First-principles data

Task: estimate the r2SCAN result for MoSi2(110)/Si(001) interface with interstitial H (sheet concentration of 1.12×10¹⁴ atoms/cm²) (remark: an idealized interface; this method failed its lab check).
Answer: energy relative to the main interface site (as an interstitial, in the interior of Si) 1.66 eV, energy relative to the main interface site (in place of Si, in the first atomic layer of MoSi2) -0.02 eV, energy relative to the main interface site (as an interstitial, in the interface) 0.00 eV, energy relative to the main interface site (in place of Si, in the interface) -0.01 eV and energy relative to the main interface site (as an interstitial, in the interior of MoSi2) 1.26 eV

Q: What does HSE06 give for the InAs/GaSb(001) heterojunction with an interfacial Ge_Ga defect (sheet concentration of 1.33×10¹⁴ atoms/cm²)?
A: The energy relative to the main interface site (in place of Ga, in the interior of GaSb) is 0.02 eV, the energy relative to the main interface site (in place of Ga, in the fourth atomic layer of GaSb) is 0.02 eV and the energy relative to the main interface site (in place of Ga, in the second atomic layer of GaSb) is 0.00 eV.

Q: What does r2SCAN give for Te replacing Ge or Si at the interface between Ge and the Si(001) substrate (sheet concentration of 1.69×10¹⁴ atoms/cm²)?
A: The energy relative to the main interface site (in place of Si, in the interior of Si) is -0.01 eV, the energy relative to the main interface site (in place of Si, in the sixth atomic layer of Si) is -0.01 eV, the energy relative to the main interface site (in place of Si, in the third atomic layer of Si) is 0.00 eV, the energy relative to the main interface site (in place of Si, in the second atomic layer of Si) is 0.02 eV, the energy relative to the main interface site (in place of Si, in the first atomic layer of Si) is 0.07 eV and the energy relative to the main interface site (in place of Ge, in the first atomic layer of Ge) is 0.02 eV.

Q: What does HSE06 give for P in place of Si at the interface of C54-TiSi2(010) on Si(001) (1.35×10¹⁴ per cm²) (remark: a nearly equal site gives another shift; the contact is strongly strained; an idealized interface; the same calculation in r2SCAN failed its lab check)?
A: The energy relative to the main interface site (in place of Si, in the interior of Si) is 1.03 eV, the energy relative to the main interface site (in place of Si, in the third atomic layer of Si) is 0.15 eV, the energy relative to the main interface site (in place of Si, in the second atomic layer of Si) is -0.05 eV, the energy relative to the main interface site (in place of Si, in the second atomic layer of C54-TiSi2) is 0.00 eV and the energy relative to the main interface site (in place of Si, in the interior of C54-TiSi2) is 0.16 eV.

Q: What does r2SCAN give for Sn_Si substitutional impurity at the NiSi2(110)∥Si(110) interface (sheet concentration of 1.59×10¹⁴ atoms/cm²) (remark: an idealized interface; this method failed its lab check)?
A: The energy relative to the main interface site (in place of Si, in the interior of Si) is 0.17 eV, the energy relative to the main interface site (in place of Si, in the fifth atomic layer of Si) is 0.16 eV, the energy relative to the main interface site (in place of Si, in the third atomic layer of Si) is 0.15 eV, the energy relative to the main interface site (in place of Si, in the second atomic layer of Si) is 0.13 eV, the energy relative to the main interface site (in place of Si, in the first atomic layer of Si) is 0.00 eV and the energy relative to the main interface site (in place of Si, in the first atomic layer of NiSi2) is 0.10 eV.

Q: What does HSE06 give for substitutional Ga on the Si site at the Ti3SiC2(0001)/4H-SiC(0001) interface (sheet concentration of 3.05×10¹⁴ atoms/cm²) (remark: a lone dopant may differ; an idealized interface; the same calculation in r2SCAN failed its lab check on Si and Ge)?
A: The energy relative to the main interface site (in place of Si, in the interior of 4H-SiC) is 1.30 eV, the energy relative to the main interface site (in place of Si, in the third atomic layer of 4H-SiC) is 0.31 eV, the energy relative to the main interface site (in place of Si, in the first atomic layer of 4H-SiC) is 0.00 eV and the energy relative to the main interface site (in place of Si, in the interior of Ti3SiC2) is -1.34 eV.

Q: What does r2SCAN give for Ni substituting for Ti at the C54-TiSi2(311)/Si(111) interface (sheet concentration of 1.3×10¹⁴ atoms/cm²) (remark: another sort of site lies lower; the contact is strongly strained; an idealized interface; this method failed its lab check)?
A: The energy relative to the main interface site (as an interstitial, in the interior of Si) is 1.52 eV, the energy relative to the main interface site (in place of Si, in the first atomic layer of Si) is -0.69 eV, the energy relative to the main interface site (in place of Ti, in the first atomic layer of C54-TiSi2) is 0.00 eV, the energy relative to the main interface site (in place of Ti, in the interior of C54-TiSi2) is 1.56 eV and the energy relative to the main interface site (as an interstitial, in the interior of C54-TiSi2) is 0.42 eV.

Q: What does HSE06 give for Bi substituting for Ge or Si at the NiSi0.5Ge0.5(10-1)/Si0.5Ge0.5(111) interface (sheet concentration of 1.88×10¹⁴ atoms/cm²) (remark: an idealized interface; the same calculation in r2SCAN failed its lab check)?
A: The energy relative to the main interface site (in place of Ge, in the interior of Si0.5Ge0.5) is 1.14 eV, the energy relative to the main interface site (in place of Ge, in the third atomic layer of Si0.5Ge0.5) is 0.76 eV, the energy relative to the main interface site (in place of Si, in the first atomic layer of NiSi0.5Ge0.5) is 0.01 eV, the energy relative to the main interface site (in place of Ge, in the first atomic layer of NiSi0.5Ge0.5) is 0.00 eV and the energy relative to the main interface site (in place of Ge, in the interior of NiSi0.5Ge0.5) is 0.93 eV.

Task: estimate the r2SCAN result for aluminum contact on germanium, Al(001)/Ge(001), with tellurium replacing germanium at the interface (sheet concentration of 1.55×10¹⁴ atoms/cm²) (remark: a lone dopant may differ; an idealized interface; this method failed its lab check).
Answer: energy relative to the main interface site (in place of Ge, in the interior of Ge) 1.56 eV, energy relative to the main interface site (in place of Ge, in the sixth atomic layer of Ge) 1.47 eV, energy relative to the main interface site (in place of Ge, in the third atomic layer of Ge) 0.85 eV, energy relative to the main interface site (in place of Ge, in the second atomic layer of Ge) 0.11 eV, energy relative to the main interface site (in place of Ge, in the first atomic layer of Ge) 0.00 eV and energy relative to the main interface site (in place of Al, in the interior of Al) 1.49 eV

Q: What does HSE06 give for O substituting for C at the TiC(111)/4H-SiC(000-1) interface (sheet concentration of 3.05×10¹⁴ atoms/cm²) (remark: a lone dopant may differ; an idealized interface; the same calculation in r2SCAN failed its lab check on Si and Ge)?
A: The energy relative to the main interface site (in place of C, in the interior of 4H-SiC) is 2.73 eV, the energy relative to the main interface site (in place of C, in the third atomic layer of 4H-SiC) is 3.06 eV, the energy relative to the main interface site (in place of C, in the second atomic layer of TiC) is 0.00 eV and the energy relative to the main interface site (in place of C, in the interior of TiC) is -1.25 eV.

Task: estimate the HSE06 result for Al in place of Si at the interface of TiN(001) on Si(001) (1.35×10¹⁴ per cm²) (remark: an idealized interface; the same calculation in r2SCAN failed its lab check).
Answer: energy relative to the main interface site (in place of Si, in the interior of Si) 1.91 eV, energy relative to the main interface site (in place of Si, in the third atomic layer of Si) 1.17 eV and energy relative to the main interface site (in place of Si, in the first atomic layer of Si) 0.00 eV

Task: estimate the HSE06 result for Cl as an interstitial at the interface of Er3Si5(0001) on Si(111) (1.3×10¹⁴ per cm²) (remark: another sort of site lies lower; a lone dopant may differ; an idealized interface; the same calculation in r2SCAN failed its lab check).
Answer: energy relative to the main interface site (as an interstitial, in the interior of Si) 3.19 eV, energy relative to the main interface site (as an interstitial, in the interface) 0.00 eV and energy relative to the main interface site (as an interstitial, in the interior of Er3Si5) 0.89 eV

Task: estimate the r2SCAN result for As substituting for Ge or Si at the NiSi0.5Ge0.5(10-1)/Si0.5Ge0.5(111) interface (sheet concentration of 1.88×10¹⁴ atoms/cm²) (remark: an idealized interface; this method failed its lab check).
Answer: energy relative to the main interface site (in place of Si, in the interior of Si0.5Ge0.5) 1.19 eV, energy relative to the main interface site (in place of Ge, in the interior of Si0.5Ge0.5) 1.11 eV, energy relative to the main interface site (in place of Ge, in the sixth atomic layer of Si0.5Ge0.5) 1.06 eV, energy relative to the main interface site (in place of Si, in the third atomic layer of Si0.5Ge0.5) 0.96 eV, energy relative to the main interface site (in place of Ge, in the first atomic layer of Si0.5Ge0.5) 0.58 eV and energy relative to the main interface site (in place of Ge, in the first atomic layer of NiSi0.5Ge0.5) 0.00 eV

Task: estimate the r2SCAN result for nitrogen substituted for arsenic or phosphorus at the interface between In0.5Ga0.5As and the InP(001) substrate (sheet concentration of 1.43×10¹⁴ atoms/cm²).
Answer: energy relative to the main interface site (in place of P, in the interior of InP) 0.01 eV, energy relative to the main interface site (in place of P, in the sixth atomic layer of InP) 0.01 eV, energy relative to the main interface site (in place of P, in the fourth atomic layer of InP) 0.00 eV, energy relative to the main interface site (in place of P, in the second atomic layer of InP) 0.01 eV, energy relative to the main interface site (in place of As, in the first atomic layer of In0.5Ga0.5As) 0.03 eV and energy relative to the main interface site (in place of As, in the interior of In0.5Ga0.5As) 0.11 eV

Q: What does HSE06 give for TiSi(101)/Si(001) interface with interstitial F (sheet concentration of 1.69×10¹⁴ atoms/cm²) (remark: another sort of site lies lower; an idealized interface; the same calculation in r2SCAN failed its lab check)?
A: The energy relative to the main interface site (as an interstitial, in the interior of Si) is 1.36 eV, the energy relative to the main interface site (as an interstitial, in the interface) is 0.00 eV and the energy relative to the main interface site (as an interstitial, in the interior of TiSi) is 2.12 eV.

Q: What does HSE06 give for the Al0.25Ga0.75N/GaN(0001) heterojunction with an interfacial S_N defect (sheet concentration of 2.85×10¹⁴ atoms/cm²)?
A: The energy relative to the main interface site (in place of N, in the interior of GaN) is 0.03 eV, the energy relative to the main interface site (in place of N, in the fourth atomic layer of GaN) is 0.00 eV, the energy relative to the main interface site (in place of N, in the first atomic layer of Al0.25Ga0.75N) is -0.02 eV and the energy relative to the main interface site (in place of N, in the interior of Al0.25Ga0.75N) is 0.12 eV.

Q: What does r2SCAN give for Si→B substitution at the TiSi(010)/Si(110) junction interface (sheet concentration of 1.59×10¹⁴ atoms/cm²) (remark: the contact is strongly strained; an idealized interface; this method failed its lab check)?
A: The energy relative to the main interface site (in place of Si, in the interior of Si) is 1.32 eV, the energy relative to the main interface site (in place of Si, in the fifth atomic layer of Si) is 1.12 eV, the energy relative to the main interface site (in place of Si, in the third atomic layer of Si) is 0.80 eV, the energy relative to the main interface site (in place of Si, in the first atomic layer of Si) is 0.35 eV, the energy relative to the main interface site (in place of Si, in the first atomic layer of TiSi) is 0.00 eV and the energy relative to the main interface site (in place of Si, in the second atomic layer of TiSi) is 0.23 eV.

Task: estimate the r2SCAN result for Mg replacing Ge or Si at the interface between Ge and the Si(110) substrate (sheet concentration of 1.59×10¹⁴ atoms/cm²).
Answer: energy relative to the main interface site (in place of Si, in the interior of Si) 0.99 eV, energy relative to the main interface site (as an interstitial, in the interior of Si) 0.94 eV, energy relative to the main interface site (in place of Si, in the fifth atomic layer of Si) 0.97 eV, energy relative to the main interface site (in place of Si, in the third atomic layer of Si) 0.92 eV, energy relative to the main interface site (in place of Si, in the second atomic layer of Si) 0.89 eV and energy relative to the main interface site (in place of Si, in the first atomic layer of Si) 0.64 eV

Task: estimate the r2SCAN result for Ge in place of Si at the interface of Al(001) on Si(001) (1.69×10¹⁴ per cm²) (remark: the contact is strongly strained; an idealized interface; this method failed its lab check).
Answer: energy relative to the main interface site (in place of Si, in the interior of Si) 0.19 eV, energy relative to the main interface site (in place of Si, in the sixth atomic layer of Si) 0.19 eV, energy relative to the main interface site (in place of Si, in the third atomic layer of Si) 0.18 eV, energy relative to the main interface site (in place of Si, in the second atomic layer of Si) 0.19 eV, energy relative to the main interface site (in place of Si, in the first atomic layer of Si) 0.00 eV and energy relative to the main interface site (in place of Al, in the first atomic layer of Al) 0.04 eV

Q: What does r2SCAN give for Si(001)/SiO2 interface with a dimer and interstitial H (sheet concentration of 1.69×10¹⁴ atoms/cm²) (remark: energies inside the oxide are probably several eV too high; an idealized interface; this method failed its lab check)?
A: The energy relative to the main interface site (as an interstitial, in the interior of Si) is 0.79 eV, the energy relative to the main interface site (as an interstitial, in the interface) is 0.00 eV, the energy relative to the main interface site (in place of O, in the interface) is 0.00 eV, the energy relative to the main interface site (in place of O, in the interior of SiO2) is 1.29 eV and the energy relative to the main interface site (as an interstitial, in the interior of SiO2) is 1.38 eV.

Task: estimate the r2SCAN result for Si→Ge substitution at the Y3Si5(0001)/Si(111) junction interface (sheet concentration of 1.3×10¹⁴ atoms/cm²) (remark: an idealized interface; this method failed its lab check).
Answer: energy relative to the main interface site (in place of Si, in the interior of Si) 0.15 eV, energy relative to the main interface site (in place of Si, in the sixth atomic layer of Si) 0.15 eV, energy relative to the main interface site (in place of Si, in the third atomic layer of Si) 0.16 eV, energy relative to the main interface site (in place of Si, in the second atomic layer of Si) 0.16 eV, energy relative to the main interface site (in place of Si, in the first atomic layer of Si) 0.00 eV and energy relative to the main interface site (as an interstitial, in the interface) 0.19 eV

Q: What does r2SCAN give for Be in place of In at the interface of TiN(001) on InP(001) (1.43×10¹⁴ per cm²) (remark: an idealized interface; this method failed its lab check on Si and Ge)?
A: The energy relative to the main interface site (in place of In, in the interior of InP) is 0.65 eV, the energy relative to the main interface site (in place of In, in the sixth atomic layer of InP) is 0.45 eV, the energy relative to the main interface site (in place of In, in the fourth atomic layer of InP) is 0.00 eV and the energy relative to the main interface site (in place of In, in the second atomic layer of InP) is 0.24 eV.

Q: What does HSE06 give for sulfur substituted for arsenic or phosphorus at the interface between In0.5Ga0.5As and the InP(001) substrate (sheet concentration of 1.43×10¹⁴ atoms/cm²)?
A: The energy relative to the main interface site (in place of P, in the interior of InP) is 0.04 eV, the energy relative to the main interface site (in place of P, in the fourth atomic layer of InP) is 0.03 eV, the energy relative to the main interface site (in place of P, in the second atomic layer of InP) is 0.00 eV and the energy relative to the main interface site (in place of As, in the interior of In0.5Ga0.5As) is 0.06 eV.

Q: What does r2SCAN give for the O interstitial at the interface between GaAs and the Ge(001) substrate (sheet concentration of 1.55×10¹⁴ atoms/cm²) (remark: a nearly equal site gives another shift)?
A: The energy relative to the main interface site (as an interstitial, in the interior of Ge) is 0.10 eV, the energy relative to the main interface site (as an interstitial, in the interface) is 0.00 eV and the energy relative to the main interface site (as an interstitial, in the interior of GaAs) is 0.56 eV.

Task: estimate the r2SCAN result for Se in place of Ge or Si at the interface of NiSi0.5Ge0.5(010) on Si0.5Ge0.5(001) (1.62×10¹⁴ per cm²) (remark: a nearly equal site gives another shift; an idealized interface; this method failed its lab check).
Answer: energy relative to the main interface site (in place of Si, in the first atomic layer of NiSi0.5Ge0.5) 0.00 eV, energy relative to the main interface site (in place of Ge, in the second atomic layer of NiSi0.5Ge0.5) 0.11 eV and energy relative to the main interface site (in place of Ge, in the interior of NiSi0.5Ge0.5) 0.59 eV

Task: estimate the HSE06 result for S in place of Ge at the interface of TiGe2(010) on Ge(001) (1.24×10¹⁴ per cm²) (remark: the contact is strongly strained; an idealized interface; the same calculation in r2SCAN failed its lab check).
Answer: energy relative to the main interface site (in place of Ge, in the interior of Ge) 3.28 eV, energy relative to the main interface site (in place of Ge, in the third atomic layer of Ge) 1.96 eV, energy relative to the main interface site (in place of Ge, in the first atomic layer of TiGe2) 0.00 eV and energy relative to the main interface site (in place of Ge, in the interior of TiGe2) 1.29 eV

Q: What does r2SCAN give for Be substituting for Ga at the NiAl(001)/GaAs(001) interface (sheet concentration of 1.56×10¹⁴ atoms/cm²) (remark: a lone dopant may differ; an idealized interface; this method failed its lab check on Si and Ge)?
A: The energy relative to the main interface site (in place of Ga, in the interior of GaAs) is 0.45 eV, the energy relative to the main interface site (in place of Ga, in the sixth atomic layer of GaAs) is 0.30 eV, the energy relative to the main interface site (in place of Ga, in the fourth atomic layer of GaAs) is 0.15 eV and the energy relative to the main interface site (in place of Ga, in the second atomic layer of GaAs) is 0.00 eV.

Task: estimate the HSE06 result for Sc3Si5(11-20)/Si(001) interface with interstitial Cl (sheet concentration of 1.12×10¹⁴ atoms/cm²) (remark: another sort of site lies lower; a lone dopant may differ; an idealized interface; the same calculation in r2SCAN failed its lab check).
Answer: energy relative to the main interface site (as an interstitial, in the interior of Si) 3.47 eV, energy relative to the main interface site (as an interstitial, in the interface) 0.00 eV, energy relative to the main interface site (in place of Si, in the interface) -0.75 eV and energy relative to the main interface site (as an interstitial, in the interior of Sc3Si5) 1.60 eV

Q: What does HSE06 give for Pd substituting for Ni at the NiSi2(110)/Si(110) interface (sheet concentration of 1.59×10¹⁴ atoms/cm²) (remark: another sort of site lies lower; an idealized interface; the same calculation in r2SCAN failed its lab check)?
A: The energy relative to the main interface site (in place of Si, in the first atomic layer of NiSi2) is -0.26 eV, the energy relative to the main interface site (in place of Ni, in the first atomic layer of NiSi2) is 0.00 eV and the energy relative to the main interface site (in place of Ni, in the interior of NiSi2) is 0.28 eV.

Q: What does r2SCAN give for carbon impurity on the Si site at the Si(001)/SiO2 interface, structural model including a dimer (sheet concentration of 1.69×10¹⁴ atoms/cm²) (remark: energies inside the oxide are probably several eV too high; an idealized interface; this method failed its lab check)?
A: The energy relative to the main interface site (as an interstitial, in the interior of SiO2) is 3.74 eV.

Q: What does r2SCAN give for C in place of Ge or Si at the interface of Si0.5Ge0.5 on Ge(001) (1.55×10¹⁴ per cm²) (remark: the alloy is an ordered stand-in)?
A: The energy relative to the main interface site (in place of Ge, in the interior of Ge) is 0.22 eV, the energy relative to the main interface site (in place of Ge, in the sixth atomic layer of Ge) is 0.22 eV, the energy relative to the main interface site (in place of Ge, in the third atomic layer of Ge) is 0.20 eV, the energy relative to the main interface site (in place of Ge, in the first atomic layer of Ge) is 0.07 eV, the energy relative to the main interface site (in place of Si, in the first atomic layer of Si0.5Ge0.5) is 0.12 eV and the energy relative to the main interface site (in place of Ge, in the second atomic layer of Si0.5Ge0.5) is 0.07 eV.

Task: estimate the HSE06 result for Sn impurity on the Ga site at the Pt(110)/β-Ga2O3(100) interface (sheet concentration of 1.89×10¹⁴ atoms/cm²) (remark: a lone dopant may differ; an idealized interface; the same calculation in r2SCAN failed its lab check on Si and Ge).
Answer: energy relative to the main interface site (in place of Ga, in the interior of β-Ga2O3) 1.81 eV, energy relative to the main interface site (in place of Ga, in the fourth atomic layer of β-Ga2O3) 1.67 eV and energy relative to the main interface site (in place of Ga, in the first atomic layer of β-Ga2O3) 0.00 eV